First-principles data

[optPBE-vdW] CdZn6Se7 in #160: calculated widest gap near the Fermi level = 0.866 eV, calculated gap between filled and empty levels = 0.866 eV
[LDA] Ga2Al2B3As7 in #119, arsenic-site sulfur (site 1 of 4), 14.3% S-doped: calculated gap between filled and empty levels = 0.000 eV
[HSE06] Sc2ZnAl in #123, scandium-site yttrium, 25% Y-doped: density of states within about 0.4 eV of the Fermi level = 0.428 states/eV per atom
[r2SCAN] SrPd4Ag in #216, strontium-site calcium, 1 out of 4: lattice constant a = 7.591 Å, mean distance from the doped site to its 16 nearest neighbours = 3.146 Å, change in volume per atom = -1.085 %
[PBEsol] Fe5PtPdNi3 in Amm2: density of states within about 0.2 eV of the Fermi level = 0.622 states/eV per atom, spin polarisation near the Fermi level = -39.28 %, shear modulus (Hill average) = 101.1 GPa, Young's modulus (Hill average) = 261.6 GPa, largest spin moment on one atom = 2.816 μB, Poisson's ratio (Hill average) = 0.294
[LDA] SiSbTe3 in #148: hole mass (harmonic mean over directions) = 0.589 m_e
[HSE06] ThCrS3 in #62, (100) slab, 10.6 Å thick (remark: not the ground state): net magnetic moment = 0.8 μB/atom
[PBEsol] Hg2ZnSTe2 in I-4m2, (100) surface, 10.9 Å film: calculated band gap = 0.5 eV
[PBEsol] Ni2Ge3O8 in #12, (100) slab, 9.4 Å thick: surface energy = 0.5 J/m2
[WC] orthorhombic LaLuO3 (remark: doubtful: it includes the strain energy of another functional's geometry): formation energy = -3.6 eV/atom
[r²SCAN+D3(BJ)-ATM] NaReF6 in #225, (110) slab, 8.9 Å thick: ionization energy = 6.2 eV
[HSE06] Ba2Cu3Se2O2 in #139, (100) slab, 6.0 Å thick: calculated band gap = 0.0 eV
[PBEsol] ordered Sn0.5Ge3.5C in #119: lowest optical phonon at the zone centre (negative if imaginary) = 30.64 cm⁻¹
[MACE-MPA-0 (machine-learned potential)] ordered Ba0.5Sr0.5IrO3 in #156: formation energy = -1.7 eV/atom
[r²SCAN+D3(BJ)] quadruple perovskite AgCu3V4O12, neutral oxygen vacancy, 40-atom supercell (remark: doubtful: the cells may be in different spin or electronic states, so their differences needn't come from the stated change): density of states within about 0.4 eV of the Fermi level = 0.282 states/eV per atom
[PBEsol] LaY2Sc2 in #127, (100) slab, 9.1 Å thick: work function = 3.2 eV